La4AuTe3 (Pm-3m), (310)-oriented surface by r2SCAN+rVV10 -> E_surf 0.80 J/m²
TiV2Mo (Immm), (010) surface by DFT (r2SCAN) -> E_surf 2.31 J/m²
Li2FeAlO4 (C2221), (332)-oriented surface by r2SCAN+U (remark: may be polar) -> E_surf 1.44 J/m²
Ni2Ir (Cmcm), (151)-oriented surface by r2SCAN+rVV10 -> E_surf 2.88 J/m²
BiNi2SbO6 (P-1), (11-1) surface by r2SCAN+U+rVV10 -> E_surf 1.40 J/m²
La16MgPd15Sb32 (I-42m), (112)-oriented surface by r2SCAN+rVV10 -> E_surf 0.95 J/m²
LaIr3Ge2 (P6/mmm), (20-21) surface by r2SCAN+rVV10 -> E_surf 1.69 J/m²
LaFe3Al2 (Cmmm), (201)-oriented surface by DFT (r2SCAN) -> E_surf 1.46 J/m²
LN-type ZnSnO3, (10-14)-oriented surface by DFT (PBEsol) (remark: may be polar) -> E_surf 1.44 J/m²
Bi3SnS6 (Cmc21), (010) surface by r2SCAN+rVV10 -> E_surf 0.42 J/m²
TiIrZn (P63/mmc), (21-31)-oriented surface by DFT (r2SCAN) -> E_surf 1.94 J/m²
Mg3Nb6O11 (P-3m1), (02-21)-oriented surface by DFT (r2SCAN) (remark: may be polar) -> E_surf 1.90 J/m²
Sm5Ir3 (P4/ncc), (221)-oriented surface by DFT (r2SCAN) (remark: perhaps lowered by a distortion) -> E_surf 1.13 J/m²
Sr2MgTeO6 (C2/m), (20-1)-oriented surface by r2SCAN+rVV10 -> E_surf 1.62 J/m²
Cu6ZnGe (P-6m2), (0001)-oriented surface by DFT (r2SCAN) -> E_surf 1.20 J/m²
Ni8Si2P (C2/m), (20-1)-oriented surface, spin-paired calculation by DFT (r2SCAN) -> E_surf 2.16 J/m²
TiV2O4 (Fd-3m), (210)-oriented surface by r2SCAN+rVV10 -> E_surf 1.95 J/m²
Sr3Cu4Ge4 (Immm), (121)-oriented surface by DFT (r2SCAN) -> E_surf 0.78 J/m²
Al5O3N3 (Pmm2), (100)-oriented surface by DFT (r2SCAN) -> E_surf 2.34 J/m²
Cu2Mn(AsO4)2 (P-1), (011)-oriented surface by r2SCAN+U -> E_surf 0.42 J/m²
ordered CuGaSe0.5S1.5 (C2), (30-1)-oriented surface by r2SCAN+rVV10 -> E_surf 0.73 J/m²
Mg2HfTa3N6 (P63/mcm), (0001)-oriented surface by DFT (r2SCAN) -> E_surf 3.07 J/m²
double perovskite Sr2ErMoO6, (11-1)-oriented surface by DFT (r2SCAN) -> E_surf 1.14 J/m²
Th2Zn17-type Sm2Fe15Al2, (10-10)-oriented surface by DFT (r2SCAN) -> E_surf 1.95 J/m²